Calculated properties

ZnCrF₆ (R3̄, rhombohedral); LDA+U (remark: doubtful: it relaxed to a cell whose proportions differ from the given one's by over 8%); magnetization M: 0.2 μB/atom
CuAu-I-type MnPd, -1.5% uniaxial strain along [110]; LDA (VWN); magnetization M: 0.0 μB/atom
Fr₂MoAgI₆ (Fm3̄m, cubic); DFT-PBEsol; magnetization M: 0.3 μB/atom
CaRuPb2O6 (R-3); HISS; magnetization M: 0.2 μB/atom
Mn₅SbAs₄ (Immm, orthorhombic); PBEsol+SOC; magnetization M: 1.9 μB/atom
TiRuNiAl (F4̄3m, cubic), on the lattice of TiFeNiAl; DFT (LDA); magnetization M: 0.0 μB/atom
CdAg2VS4 (I-4); WC; magnetization M: 0.1 μB/atom
Mn₃FeNi₂ (P4/mmm, tetragonal), -1.5% biaxial strain in the (110) plane; BLYP (remark: doubtful: the cells may be in different spin or electronic states, so their differences needn't come from the stated change); magnetization M: 2.0 μB/atom